Calculated properties

Zn5Rh3 (space group Cmmm); DFT-r2SCAN; elastic constant (C44): 48.3 GPa; elastic constant (C55): 90.7 GPa; elastic constant (C66): 113 GPa
TaBi3O7 (space group P-1); DFT-r2SCAN; elastic constant (C44): 52.2 GPa; elastic constant (C55): 68.0 GPa; elastic constant (C66): 36.7 GPa; elastic constant (C14): 5.4 GPa; elastic constant (C15): -1.7 GPa; elastic constant (C16): -13.7 GPa
AgBaSb (space group P6_3/mmc); r2SCAN+rVV10; elastic constant (C11): 106 GPa; elastic constant (C12): 34.0 GPa; elastic constant (C13): 24.4 GPa; elastic constant (C33): 57.4 GPa; elastic constant (C44): 28.0 GPa
Cs2PdI6 (space group Fm-3m); r2SCAN+rVV10; elastic constant (C11): 21.5 GPa; elastic constant (C12): 11.8 GPa; elastic constant (C44): 10.4 GPa
Mg6Ir7Al16 (space group Fm-3m); DFT-r2SCAN; elastic constant (C11): 204 GPa; elastic constant (C12): 108 GPa; elastic constant (C44): 88.0 GPa
NbAg3Se2S2 (space group Cmm2); r2SCAN+rVV10; elastic constant (C11): 38.7 GPa; elastic constant (C12): 26.6 GPa; elastic constant (C13): 10.2 GPa; elastic constant (C22): 42.5 GPa; elastic constant (C23): 11.4 GPa; elastic constant (C33): 55.3 GPa
PdY2S (space group Cmcm); DFT-r2SCAN; elastic constant (C44): 48.3 GPa; elastic constant (C55): 72.8 GPa; elastic constant (C66): 31.4 GPa
manganese silicide (space group P2_1/c); DFT-r2SCAN; elastic constant (C11): 325 GPa; elastic constant (C12): 102 GPa; elastic constant (C13): 150 GPa; elastic constant (C22): 378 GPa; elastic constant (C23): 96.4 GPa; elastic constant (C33): 263 GPa
Al3ZnTi2 (space group Cmmm); DFT-r2SCAN; elastic constant (C11): 210 GPa; elastic constant (C12): 66.0 GPa; elastic constant (C13): 76.6 GPa; elastic constant (C22): 227 GPa; elastic constant (C23): 70.6 GPa; elastic constant (C33): 192 GPa
BiAl2Sb (space group I-42d); r2SCAN+rVV10; elastic constant (C11): 78.4 GPa; elastic constant (C12): 38.5 GPa; elastic constant (C13): 38.6 GPa; elastic constant (C33): 78.4 GPa; elastic constant (C44): 37.6 GPa; elastic constant (C66): 37.5 GPa
C14H12BrNO (space group P-1); r2SCAN+rVV10; elastic constant (C45): 2.7 GPa; elastic constant (C46): -0.9 GPa; elastic constant (C56): -0.3 GPa
double perovskite GdSr2SbO6; DFT-r2SCAN; elastic constant (C44): 73.8 GPa; elastic constant (C55): 65.0 GPa; elastic constant (C66): 86.6 GPa; elastic constant (C15): -1.1 GPa; elastic constant (C25): 6.8 GPa; elastic constant (C35): -8.1 GPa
Al2Zr5Te2 (space group Cmce); DFT-r2SCAN; elastic constant (C11): 168 GPa; elastic constant (C12): 74.7 GPa; elastic constant (C13): 62.7 GPa; elastic constant (C22): 205 GPa; elastic constant (C23): 47.7 GPa; elastic constant (C33): 208 GPa
MgZr2TiC (space group P4/mmm); DFT-r2SCAN; elastic constant (C11): 280 GPa; elastic constant (C12): 45.1 GPa; elastic constant (C13): 61.0 GPa; elastic constant (C33): 240 GPa; elastic constant (C44): 84.7 GPa; elastic constant (C66): 71.0 GPa
Zr3Sc2Ge4 (space group P2_1/c); DFT-r2SCAN; elastic constant (C44): 60.8 GPa; elastic constant (C55): 43.0 GPa; elastic constant (C66): 82.5 GPa; elastic constant (C15): 22.7 GPa; elastic constant (C25): -2.5 GPa; elastic constant (C35): -8.7 GPa
La2Pb4O7 (space group P-1); r2SCAN+rVV10; elastic constant (C44): 11.5 GPa; elastic constant (C55): 7.6 GPa; elastic constant (C66): 28.8 GPa; elastic constant (C14): -3.1 GPa; elastic constant (C15): -1.1 GPa; elastic constant (C16): -11.1 GPa
SnSrF6 (space group P312); DFT-r2SCAN; elastic constant (C11): 28.7 GPa; elastic constant (C12): 17.3 GPa; elastic constant (C13): 27.3 GPa; elastic constant (C33): 64.0 GPa; elastic constant (C44): 33.7 GPa; elastic constant (C15): 10.3 GPa
AgSnTeSe4 (space group Imma); r2SCAN+rVV10; elastic constant (C44): 20.4 GPa; elastic constant (C55): 14.2 GPa; elastic constant (C66): 7.3 GPa
SnZrS4 (space group C2/m); r2SCAN+rVV10; elastic constant (C44): 32.0 GPa; elastic constant (C55): 22.0 GPa; elastic constant (C66): 17.3 GPa; elastic constant (C15): -5.6 GPa; elastic constant (C25): -9.8 GPa; elastic constant (C35): -26.9 GPa
Sc4PdPt5 (space group C2/m); DFT-r2SCAN; elastic constant (C46): -1.0 GPa
Ni4Mg4La3 (space group Immm); DFT-r2SCAN; elastic constant (C44): 11.7 GPa; elastic constant (C55): 13.6 GPa; elastic constant (C66): 37.6 GPa
GaInMg6 (space group C2/m); DFT-r2SCAN; elastic constant (C44): 24.9 GPa; elastic constant (C55): 19.3 GPa; elastic constant (C66): 24.2 GPa; elastic constant (C15): -4.5 GPa; elastic constant (C25): 0.0 GPa; elastic constant (C35): 1.7 GPa
TaRhSr4O8 (space group Cmmm); DFT-r2SCAN; elastic constant (C44): 58.9 GPa; elastic constant (C55): 122 GPa; elastic constant (C66): 63.6 GPa
RuFeLa (space group Imma); DFT-r2SCAN; elastic constant (C11): 147 GPa; elastic constant (C12): 80.3 GPa; elastic constant (C13): 115 GPa; elastic constant (C22): 173 GPa; elastic constant (C23): 88.7 GPa; elastic constant (C33): 138 GPa
Nb4InO5F (space group P4/mmm); DFT-r2SCAN; elastic constant (C11): 443 GPa; elastic constant (C12): 89.5 GPa; elastic constant (C13): 71.4 GPa; elastic constant (C33): 200 GPa; elastic constant (C44): 48.4 GPa; elastic constant (C66): 107 GPa
chalcopyrite-type zinc germanium diphosphide; DFT-r2SCAN; elastic constant (C11): 136 GPa; elastic constant (C12): 57.5 GPa; elastic constant (C13): 59.6 GPa; elastic constant (C33): 135 GPa; elastic constant (C44): 71.3 GPa; elastic constant (C66): 70.1 GPa
Ba3Sr3Ag2Zn (space group Amm2); DFT-r2SCAN (remark: elastically unstable); elastic constant (C44): -1.3 GPa; elastic constant (C55): 10.0 GPa; elastic constant (C66): 11.8 GPa
Ba3Ag4Au2 (space group C2/m); DFT-r2SCAN; elastic constant (C11): 62.5 GPa; elastic constant (C12): 37.2 GPa; elastic constant (C13): 24.4 GPa; elastic constant (C22): 78.3 GPa; elastic constant (C23): 37.1 GPa; elastic constant (C33): 64.5 GPa
Ga4InZn3Ba2 (space group P-4m2); DFT-r2SCAN; elastic constant (C11): 94.3 GPa; elastic constant (C12): 19.9 GPa; elastic constant (C13): 38.9 GPa; elastic constant (C33): 84.1 GPa; elastic constant (C44): 44.9 GPa; elastic constant (C66): 30.7 GPa
CsCl-type ZnLa; DFT-r2SCAN; elastic constant (C11): 72.7 GPa; elastic constant (C12): 38.1 GPa; elastic constant (C44): 37.1 GPa
LaCuFeO6 (space group P1); r2SCAN+U; elastic constant (C24): -4.0 GPa; elastic constant (C25): 0.0 GPa; elastic constant (C26): -19.2 GPa; elastic constant (C34): -0.6 GPa; elastic constant (C35): -22.1 GPa; elastic constant (C36): -11.7 GPa
MoTaCrO6 (space group C2/c); r2SCAN+U; elastic constant (C46): -21.0 GPa